[HSE06] AgGa(Te₀.₆₂₅S₀.₃₇₅)₂ (I4̄2d), randomly mixed alloy: calculated band gap = 1.38 eV
[HSE06] Np(P2S6)2 (I41/a), (100) surface, ending in PS over S, from the bulk band edges: electron affinity = 4.83 eV
[r²SCAN with HSE06 band edges] Zn8Se7S (F-43m), S on Se's site, site 4a at 0 0 0, in the growth that favours it most: formation energy with Fermi level at valence band top (charge 0) = 0.07 eV
[r2SCAN] L12 Cu₃Pd, (111) slab, outermost layer Cu3Pd, subsurface Cu3Pd: work function = 4.78 eV